Simulation summary

We ran hybrid DFT (HSE06) on a F-on-C substitution complexed with a vanadium-on-Si substitution in 4H-silicon carbide (4H polytype, charge +2, spin 1, on the hexagonal site of C and the quasi-cubic site of Si, about C1 symmetry, nucleus: F with 1 Si at 1.86 Å and 1 V at 2.06 Å, part of the defect, 2.06 Å from the atom with the most spin) (remark: in a test radical the isotropic part was over 25% off the all-electron value) and found that its principal ¹⁹F hyperfine value (smallest in size) is 8.92 MHz, its principal ¹⁹F hyperfine value (middle in size) is -9.90 MHz, its principal ¹⁹F hyperfine value (largest in size) is 18.1 MHz and its core-polarization part of the isotropic ¹⁹F hyperfine coupling is -4.34 MHz. When a F-on-O substitution complexed with a Nb-on-Hf substitution (F_{O}–Nb_{Hf}) in baddeleyite-type hafnia (charge -1, spin 1/2, on the O site with 3 Hf at a mean 2.08 Å, about C1 symmetry, nucleus: F with 2 Hf at 2.09 to 2.22 Å and 1 Nb at 2.24 Å, part of the defect, 2.24 Å from the atom with the most spin) is calculated with hybrid DFT (HSE06) (remark: this charge is never the stable one; in a test radical the isotropic part was over 25% off the all-electron value), the principal ¹⁹F hyperfine value (smallest in size) is -14.1 MHz, the principal ¹⁹F hyperfine value (middle in size) is -32.7 MHz, the principal ¹⁹F hyperfine value (largest in size) is -53.8 MHz and the core-polarization part of the isotropic ¹⁹F hyperfine coupling is -3.38 MHz.